Calculated properties

Formula; Symmetry; System; Theory; Remark; Result
orthorhombic Al2AuCa; Cmcm; (001) slab, 3.5 Å thick film; HSE06; -; density of states within about 0.2 eV of the Fermi level 0.635 states/eV per atom
Zn2AuLa3; -; (110) surface slab, ~8 Å thick, outermost Au replaced by Cu; HSE12s+SOC; -; density of states within about 0.2 eV of the Fermi level 0.903 states/eV per atom
rhombohedral Al4NiPtRu2; R-3m; -; MS-B86bl; -; density of states within about 0.2 eV of the Fermi level 0.377 states/eV per atom
orthorhombic GaY3Si3; Imm2; (010) slab, 10.4 Å thick film; HSE06; -; density of states within about 0.2 eV of the Fermi level 0.446 states/eV per atom
Y2AuSi2; P4/mbm; (100) surface, 13.6 Å film; GGA-PBEsol; -; density of states within about 0.2 eV of the Fermi level 0.538 states/eV per atom
rhombohedral Ni3Rh2; R-3m; (10-11) slab, 8.9 Å thick film; HSE06; doubtful: the run may have ended in a false, metastable or unconverged electronic or spin state; "density of states within about 0.2 eV of the Fermi level 0.402 states/eV per atom; spin polarisation near the Fermi level -15.66 %; largest spin moment on one atom 1.274 μB"
monoclinic AuAsTe; Cm; (010) slab, 4.0 Å thick film; GGA-PBEsol; -; density of states within about 0.2 eV of the Fermi level 0.468 states/eV per atom
monoclinic CuTa5; C2/m; (110) slab, 12.8 Å thick film; r²SCAN; -; density of states within about 0.2 eV of the Fermi level 0.887 states/eV per atom